Simulation summary

Ag3O4Sb (space group P4122, No. 91) by HSE06 hybrid DFT -> volume per atom 14.1 Å³/atom
Ca3CdO4 (space group Imm2, No. 44) by HSE06 hybrid DFT -> volume per atom 16.1 Å³/atom
BBaFO3Zn (space group P-6, No. 174) by r2SCAN meta-GGA -> theoretical density 4.89 g/cm³, formation energy with respect to competing phases 8 meV atom⁻¹, cohesive energy 5.54 eV/atom
Ag8NdZn4 (space group I4/mmm, No. 139) by phonons alone in r²SCAN, at 300 K -> electron MFP at 300 K from r²SCAN 9.0 nm
CrVO4-type TiPO4 (space group Cmcm) by r2SCAN meta-GGA -> theoretical E_g^dir 1.15 eV
Ag2HgSiTe2Se2 (space group C2) by HSEsol -> theoretical energy band gap 1.18 eV
CoPdSn4 (space group P4/mmm, No. 123) by r2SCAN meta-GGA -> compression modulus 88 GPa
CrTiV6 (space group Pm-3, No. 200) by r2SCAN meta-GGA -> compression modulus 167 GPa